Simulation summary

According to RPBE-D3//r²SCAN+rVV10, B2H6 adsorbed on fluorinated wurtzite ZnO(10-10), with 11.9 F per nm² (coverage 0.75 per nm², intact) (remark: not checked against measurements; the surface is metastable, as it has a lower form; at best metastable, as a reacted form is lower in r2SCAN+rVV10) has an E$_{ad}$ (negative values indicate attraction to the surface) of -0.31 eV.